Calculated properties

We ran PET-OMAD-S (machine-learned potential) on the (001) face of monoclinic ordered PbS0.25Se0.75 (space group #11) (12.1 Å film) and found that its E_surf is 0.20 J/m².